Simulation summary

Ta2VFe (space group P4/mmm), substitutional Co on the Fe site, 1 in 8 by PBEsol (remark: doubtful) → net spin moment of the cell 1.725 μB
SrBi2Al2O7 (space group R32), substitutional Sn on the Bi site, 1 in 8 by r2SCAN → net spin moment of the cell 1 μB, largest spin moment on one atom 0.114 μB
ZrMo3S5Te3 (space group P3m1), substitutional As on the S site (site 4 of 5), 1 in 20 by HSE06+D3(BJ) (remark: doubtful) → net spin moment of the cell 1.295 μB
RbNaS (space group P4/nmm), substitutional Zn on the Na site, 1 in 8 by N12 (remark: doubtful) → net spin moment of the cell 0.083 μB, largest spin moment on one atom 0.004 μB
Ba4Ta2O9 (space group P6_3/m), substitutional Br on the O site (4-fold site), 1 in 18 by r2SCAN+rVV10 → net spin moment of the cell 1 μB
ordered W0.25Mo0.75S0.5Te1.5 (space group Cm), neutral missing Te atom (site 1 of 6), 24-atom cell by PBEsol (remark: doubtful) → net spin moment of the cell 0.000 μB, largest spin moment on one atom 0.000 μB
CsLa2CuSe4 (space group Cmcm), Sb substituting for Se (next to 1 Cu), 1 in 16 by PBEsol (remark: doubtful: the moment doesn't fit the electron count, so bands are partly filled on this k-mesh) → net spin moment of the cell 0.753 μB, largest spin moment on one atom 0.128 μB
BaSi2 (space group Pnma), substitutional Br on the Si site (site 1 of 3), 1 in 16 by LDA (remark: doubtful) → net spin moment of the cell 0.302 μB, largest spin moment on one atom 0.021 μB
4H-Ge, substitutional vanadium (site 2 of 2), 1 in 32 by r2SCAN (remark: doubtful: the moment doesn't fit the electron count, so bands are partly filled on this k-mesh) → net spin moment of the cell 2.556 μB, largest spin moment on one atom 2.131 μB
ordered Mg0.2Cd0.8Se0.4Te0.6 (space group Cm), neutral missing Cd atom (next to 3 Se and 1 Te), 30-atom cell by TASK (remark: doubtful: the moment doesn't fit the electron count, so bands are partly filled on this k-mesh) → net spin moment of the cell 1.47 μB, largest spin moment on one atom 0.238 μB
ThTa2O7 (space group P-1), neutral missing O atom (site 4 of 7), 40-atom cell by r2SCAN+D3(BJ)-ATM (remark: doubtful: the moment doesn't fit the electron count, so bands are partly filled on this k-mesh) → net spin moment of the cell 0.667 μB, largest spin moment on one atom 0.079 μB
CrPt6Au (space group P4/mmm), neutral Cr-on-Pt antisite (next to 4 Cr and 8 Pt), 32-atom cell by r2SCAN+rVV10 (remark: doubtful) → net spin moment of the cell 13.31 μB